DFT results

Q: What does PET-OMat-S (machine-learned potential) give for Va_Ti (q = 0) (site 2 of 2) in monoclinic ordered Hf₀.₂Ti₀.₈C in C2/m (30-atom supercell, elemental reference states)?
A: The formation energy E_f is 8.54 eV.

Q: What does MS0 give for Fe_P (q = 0) (9-fold site) in hexagonal ZrFe₆P₄ in P6̄m2 (33-atom supercell, elemental reference states) (remark: doubtful: it includes the strain energy of another functional's geometry)?
A: The formation energy E_f is 4.05 eV.